1. CH3O adsorbed on Ir(111) precovered with 1.9 (Cp) per nm², 1.61 nm² cell: optB88-vdW//rev-vdW-DF2 (remark: the same calculation in rev-vdW-DF2 missed its lab check on clean surfaces; the layer has a lower arrangement that the search missed) formation energy (against CH4(g), H2O(g) and H2(g)) 0.99 eV